{"compound": "Y₇Ni₂TeSe", "space_group": "Imm2", "system": "+1% uniaxial strain along [001], other dimensions held", "method": "SOGGA", "calculated E_gap [eV]": 0.00}
{"compound": "Hf₄CdGaN₂", "space_group": "P-6m2", "method": "optB88-vdW", "mean density of states in a window of roughly ±0.2 eV centred on EF [states/eV per atom]": 0.339}
{"compound": "TiTaNiAl₅", "space_group": "P2", "method": "DFT (PBEsol)", "volume per atom [Å3/atom]": 15.0}
{"compound": "Ga2AlB2P5", "space_group": "R3m", "system": "+2% uniaxial strain along [0001], other dimensions held", "method": "DFT (r2SCAN)", "CBM effective mass [mₑ]": 0.37}
{"compound": "BaRhCoSnSi", "space_group": "Imm2", "system": "on the lattice of SrRhCoSnSi", "method": "DFT (r2SCAN)", "calculated E_gap [eV]": 0.00}
{"compound": "MgMoN₂", "space_group": "P6₃/mmc", "system": "+3% biaxial strain in the (0001) plane, other dimensions held", "method": "PBE0@PBE", "calculated E_gap [eV]": 1.45}
{"compound": "TiPd₂", "space_group": "I4/mmm", "system": "at 10 GPa", "method": "DFT-LDA", "mean density of states in a window of roughly ±0.2 eV centred on EF [states/eV per atom]": 0.677, "mean carrier speed at the Fermi energy [10⁵ m/s]": 3.349}
{"compound": "Cs₂AgCoCl₆", "space_group": "P-3m1", "method": "DFT (PBEsol)", "E_form [eV atom⁻¹]": -1.21}
{"compound": "Ti₈CoZn₃", "space_group": "P4/mmm", "method": "DFT (r2SCAN)", "total magnetic moment per atom [μB per atom]": 0.03}
{"compound": "Sn7S2Se2Te3", "space_group": "C2/m", "system": "+3% uniaxial strain along [100]", "method": "hybrid DFT (HSE06)", "calculated E_gap [eV]": 0.00}
{"compound": "NbPtSe₂Te₂", "space_group": "P-3m1", "method": "r2SCAN+rVV10", "B0 [GPa]": 40}
{"compound": "Fe2InGa3Se8", "space_group": "C2", "system": "spins alternating (001) planes", "method": "WC", "remark": "doubtful: it includes the strain energy of another functional's geometry", "energy relative to the ferromagnetically initialized state [meV per Fe atom]": 7.77}
{"compound": "HgCd₆S₇", "space_group": "R3m", "method": "hybrid DFT (HSE06)", "volume per atom [Å3/atom]": 25.6}
{"compound": "Ba₂H₃Br", "space_group": "P-3m1", "method": "GLLB-SC", "CBM effective mass [mₑ]": 0.56}
{"compound": "titanium monoselenide", "space_group": "Pnma", "system": "-1.2% biaxial strain in the (001) plane", "method": "DFT (PBEsol)", "reflectance (589 nm) [%]": 47.82, "589 nm refractive index": 2.920, "589 nm extinction coefficient": 2.649, "193 nm refractive index": 2.033, "193 nm extinction coefficient": 2.466}
{"compound": "Sc₄AsTeSe₃", "space_group": "P-1", "system": "P-1 order with 44% unlike pairs", "method": "r2SCAN+SOC", "remark": "doubtful: it includes the strain energy of another functional's geometry", "ΔE vs. Cm order [meV/atom]": -8.465}